Computed values

Q: What does DFT (r2SCAN) give for IrGa2O6 (space group Pnnm) (-1% [100] uniaxial strain)?
A: The N(E) within ~0.4 eV of EF is 0.451 states/eV per atom, the strain energy Es is 0.390 meV/atom and the uniaxial stress (tension positive) is -0.818 GPa.

Q: What does TM give for MnO4 (space group P2/m) (spins alternating (010) planes)?
A: The N(E) within ~0.4 eV of EF is 0.633 states/eV per atom and the maximum spin magnetic moment on a single atom is 1.680 μB.

Task: estimate the r2SCAN+D3(BJ) result for V2SnPt2S10 (space group Cm).
Answer: N(E) within ~0.4 eV of EF 0.305 states/eV per atom, spin polarisation in the vicinity of the Fermi level 55.71 % and maximum spin magnetic moment on a single atom 1.215 μB

Task: estimate the hybrid DFT (HSE06) result for La12PdAuIn4 (space group P-62m) (-2.25% biaxial strain in the (0001) plane).
Answer: N(E) within ~0.4 eV of EF 0.993 states/eV per atom and average in-plane normal stress (+ tensile, − compressive) -1.164 GPa

Q: What does r2SCAN+rVV10 give for Hf6Co4Cu5Au (space group Amm2) (-1.6% [001] uniaxial strain)?
A: The N(E) within ~0.4 eV of EF is 0.694 states/eV per atom, the strain energy Es is 1.981 meV/atom and the uniaxial stress (tension positive) is -2.307 GPa.

Q: What does HSE12 give for TaPt6Pb (space group Amm2) (-0.5% (100) biaxial strain)?
A: The N(E) within ~0.4 eV of EF is 0.324 states/eV per atom.

Task: estimate the GFN1-xTB (tight binding) result for WTiMo2S8 (space group Imm2) (+2.4% uniaxial strain along [001]).
Answer: N(E) within ~0.4 eV of EF 0.320 states/eV per atom

Task: estimate the DFT (r2SCAN) result for VFe6Ni7 (space group P4/mmm).
Answer: N(E) within ~0.4 eV of EF 0.621 states/eV per atom, spin polarisation in the vicinity of the Fermi level -39.82 % and maximum spin magnetic moment on a single atom 2.854 μB